Simulation summary

1. 4H-carborundum (P63mc, #186), substitutional Ga on the C site (GaC), 4H phase, 1×10²⁰ defects/cm³ on C h sites, +2 charge state, spin moment 3 μB each, excluding scattering by free carriers, isotropic average: r2SCAN + T-matrix and Boltzmann transport (remark: this method missed its lab check on dopants that give free carriers; the defect's scattering is probably a little low; leaves out scattering by the defect's spin or reorientation) κ_lat at 300 K with the defect modeled as a pure force-constant perturbation 233 W/m·K
2. MgO (magnesium monoxide), substitutional C on the Mg site (CMg), defect charge -2, 2S = 2, off-center C (vacancy-interstitial-like geometry), n_def = 1×10²⁰ cm⁻³, phonon-carrier scattering not included: PBEsol (partly with r2SCAN force constants) + T-matrix and Boltzmann transport (remark: the same calculation in r2SCAN missed its lab check on dopants that give free carriers; the defect's scattering is probably a little low; leaves out scattering by the defect's spin or reorientation) phonon thermal conductivity kph at 300 K for a Casimir length of 20 nm 14.0 W/m·K, phonon thermal conductivity kph at 300 K for a Casimir length of 100 nm 19.8 W/m·K, phonon thermal conductivity kph at 300 K for a Casimir length of 1000 nm 24.8 W/m·K
3. α-gallium sesquioxide, oxygen vacancies, +2 charge state, 1 × 10²⁰ defects per cm³, excluding phonon scattering by free carriers: PBEsol (partly with r2SCAN force constants) + T-matrix and Boltzmann transport (remark: the same calculation in r2SCAN missed its lab check on dopants that give free carriers; the defect's scattering is probably a little low; the change in the bonds probably reaches beyond the atoms calculated; a lower structure may have been missed; this charge state may not be the stable one) in-plane (⊥ c) lattice thermal conductivity at 300 K 12.9 W/m·K, lattice thermal conductivity along the c axis at 300 K 13.3 W/m·K
4. Ge (germanium), interstitial Si (Si(i)), charge state 0, 1×10²⁰ defects per cm³: PBEsol (partly with r2SCAN force constants) + T-matrix and Boltzmann transport (remark: the same calculation in r2SCAN missed its lab check; from a small supercell, whose images affect the defect strongly; the host's gap nearly or wholly closes in this functional) phonon thermal conductivity kph at 300 K for a Casimir length of 20 nm 5.12 W/m·K, phonon thermal conductivity kph at 300 K for a Casimir length of 100 nm 8.76 W/m·K, phonon thermal conductivity kph at 300 K for a Casimir length of 1000 nm 14.4 W/m·K
5. alpha-aluminum(III) oxide, substitutional C on the O site (CO), -2 charge state, 1 × 10²⁰ defects per cm³, excluding phonon scattering by free carriers: r2SCAN + T-matrix and Boltzmann transport (remark: this method missed its lab check on dopants that give free carriers; the defect's scattering is probably a little low; the change in the bonds probably reaches beyond the atoms calculated) in-plane (⊥ c) lattice thermal conductivity at 300 K 33.5 W/m·K, lattice thermal conductivity along the c axis at 300 K 35.0 W/m·K
6. diamond (carbon), substitutional As (AsC), +1 charge state, 1 × 10²⁰ defects per cm³, excluding phonon scattering by free carriers: HSE06 (partly with r2SCAN force constants) + T-matrix and Boltzmann transport (remark: the same calculation in r2SCAN missed its lab check on dopants that give free carriers; from a small supercell, whose images affect the defect strongly) lattice thermal conductivity κL at 300 K in the mass-only approximation for defect scattering 655 W/m·K, κ_lat at 300 K with the defect modeled as a pure force-constant perturbation 1460 W/m·K
7. GaAs (gallium monoarsenide), interstitial F (F(i)), -1 charge state, 1 × 10²⁰ defects per cm³, excluding phonon scattering by free carriers: PBEsol (partly with r2SCAN force constants) + T-matrix and Boltzmann transport (remark: the same calculation in r2SCAN missed its lab check on dopants that give free carriers; the defect's scattering is probably a little low) phonon thermal conductivity kph at 300 K for a Casimir length of 20 nm 4.86 W/m·K, phonon thermal conductivity kph at 300 K for a Casimir length of 100 nm 9.21 W/m·K, phonon thermal conductivity kph at 300 K for a Casimir length of 1000 nm 15.1 W/m·K
8. cubic BAs (F-43m), vacancy on B's site, charge -3, no free-carrier scattering, 1e20 defects/cm³: r2SCAN + T-matrix and Boltzmann transport (remark: this method missed its lab check on dopants that give free carriers; a lower structure may have been missed; this charge state may not be the stable one) phonon thermal conductivity kph at 300 K for a Casimir length of 20 nm 16.0 W/m·K, phonon thermal conductivity kph at 300 K for a Casimir length of 100 nm 35.1 W/m·K, phonon thermal conductivity kph at 300 K for a Casimir length of 1000 nm 59.7 W/m·K
9. Si (elemental silicon), substitutional Er (ErSi), off-centre Er configuration, q = -1, n_def = 1 × 10^20 cm^-3, phonon–electron scattering omitted: HSE06 (partly with r2SCAN force constants) + T-matrix and Boltzmann transport (remark: the same calculation in r2SCAN missed its lab check on dopants that give free carriers; from a small supercell, whose images affect the defect strongly; rough, as an atom is too loosely held to be harmonic) phonon thermal conductivity kph at 300 K for a Casimir length of 20 nm 11.5 W/m·K, phonon thermal conductivity kph at 300 K for a Casimir length of 100 nm 19.1 W/m·K, phonon thermal conductivity kph at 300 K for a Casimir length of 1000 nm 24.7 W/m·K
10. InP (indium monophosphide), substitutional C on the P site (CP), -1 charge state, 1 × 10²⁰ defects per cm³, excluding phonon scattering by free carriers: HSE06 (partly with r2SCAN force constants) + T-matrix and Boltzmann transport (remark: the same calculation in r2SCAN missed its lab check on dopants that give free carriers) lattice thermal conductivity κL at 300 K in the mass-only approximation for defect scattering 67.8 W/m·K
11. ZnInGaO4 (IGZO) (R3m, #160), substitutional P on the Ga site (PGa), ordered host, defect charge +2, defect density 1E20/cm³, carrier scattering of phonons omitted, direction-averaged: PBEsol (partly with r2SCAN force constants) + T-matrix and Boltzmann transport (remark: the same calculation in r2SCAN missed its lab check on dopants that give free carriers; the defect's scattering is probably a little low; the real, disordered material conducts heat much less well) phonon thermal conductivity kph at 300 K for a Casimir length of 20 nm 4.76 W/m·K, phonon thermal conductivity kph at 300 K for a Casimir length of 100 nm 8.29 W/m·K, phonon thermal conductivity kph at 300 K for a Casimir length of 1000 nm 14.1 W/m·K
12. GaP (gallium monophosphide), substitutional Sb on the P site (SbP), charge state 0, 1×10²⁰ defects per cm³: r2SCAN + T-matrix and Boltzmann transport (remark: this method missed its lab check) phonon thermal conductivity kph at 300 K for a Casimir length of 20 nm 6.49 W/m·K, phonon thermal conductivity kph at 300 K for a Casimir length of 100 nm 13.8 W/m·K, phonon thermal conductivity kph at 300 K for a Casimir length of 1000 nm 25.1 W/m·K
13. BN (boron nitride) (F-43m, #216), substitutional As on the B site (AsB), charge state 0, 1×10²⁰ defects per cm³: PBEsol (partly with r2SCAN force constants) + T-matrix and Boltzmann transport (remark: the same calculation in r2SCAN missed its lab check; from a small supercell, whose images affect the defect strongly) phonon thermal conductivity kph at 300 K for a Casimir length of 20 nm 51.1 W/m·K, phonon thermal conductivity kph at 300 K for a Casimir length of 100 nm 107 W/m·K, phonon thermal conductivity kph at 300 K for a Casimir length of 1000 nm 165 W/m·K
14. β-trisilicon tetranitride, substitutional As on the N site (AsN), As_N at Wyckoff position 6h, q = 0, relaxed off-center, defect concentration 1 × 10²⁰ cm⁻³, orientational average: r2SCAN + T-matrix and Boltzmann transport (remark: this method missed its lab check; may not be converged in the phonon mesh; this method makes the pure crystal's conductivity far too high) phonon thermal conductivity kph at 300 K for a Casimir length of 20 nm 17.3 W/m·K, phonon thermal conductivity kph at 300 K for a Casimir length of 100 nm 30.9 W/m·K, phonon thermal conductivity kph at 300 K for a Casimir length of 1000 nm 47.3 W/m·K
15. AlN (aluminium nitride), substitutional Li on the Al site (LiAl), -2 charge state, 1 × 10²⁰ defects per cm³, excluding scattering by free carriers, isotropic average: r2SCAN + T-matrix and Boltzmann transport (remark: this method missed its lab check on dopants that give free carriers; the defect's scattering is probably a little low) κ_lat at 300 K with the defect modeled as a pure force-constant perturbation 192 W/m·K
16. ZnO (zinc monoxide), substitutional Mo on the Zn site (MoZn), +4 charge state, 1 × 10²⁰ defects per cm³, excluding scattering by free carriers, isotropic average: r2SCAN + T-matrix and Boltzmann transport (remark: this method missed its lab check on dopants that give free carriers; the change in the bonds probably reaches beyond the atoms calculated; rough, as a distortion around the defect is nearly unstable) lattice thermal conductivity κL at 300 K in the mass-only approximation for defect scattering 44.9 W/m·K
17. zinc blende Ge0.5Si0.5, substitutional Bi on the Si site (BiSi), ordered cell, defect charge +1, defect density 1e20 cm⁻³, scattering by free carriers not included: HSE06 (partly with r2SCAN force constants) + T-matrix and Boltzmann transport (remark: the same calculation in r2SCAN missed its lab check on dopants that give free carriers; from a small supercell, whose images affect the defect strongly; the real, disordered material conducts heat much less well) lattice thermal conductivity κL at 300 K in the mass-only approximation for defect scattering 42.0 W/m·K, κ_lat at 300 K with the defect modeled as a pure force-constant perturbation 90.1 W/m·K
18. GaN (gallium mononitride), substitutional Pb on the Ga site (PbGa), +1 charge state, 1 × 10²⁰ defects per cm³, excluding scattering by free carriers, isotropic average: PBEsol (partly with r2SCAN force constants) + T-matrix and Boltzmann transport (remark: the same calculation in r2SCAN missed its lab check on dopants that give free carriers; the defect's scattering is probably a little low; from a small supercell, whose images affect the defect strongly) phonon thermal conductivity kph at 300 K for a Casimir length of 20 nm 16.2 W/m·K, phonon thermal conductivity kph at 300 K for a Casimir length of 100 nm 34.6 W/m·K, phonon thermal conductivity kph at 300 K for a Casimir length of 1000 nm 58.5 W/m·K
19. AlSb (aluminium antimonide), substitutional Mg on the Al site (MgAl), -1 charge state, 1 × 10²⁰ defects per cm³, excluding phonon scattering by free carriers: HSE06 (partly with r2SCAN force constants) + T-matrix and Boltzmann transport (remark: the same calculation in r2SCAN missed its lab check on dopants that give free carriers; the defect's scattering is probably a little low) phonon thermal conductivity kph at 300 K for a Casimir length of 20 nm 5.05 W/m·K, phonon thermal conductivity kph at 300 K for a Casimir length of 100 nm 11.6 W/m·K, phonon thermal conductivity kph at 300 K for a Casimir length of 1000 nm 23.8 W/m·K